RPBE gives a 2D slab of PTaC2 a density of states within about 0.4 eV of the Fermi level of 0.301 states/eV per atom.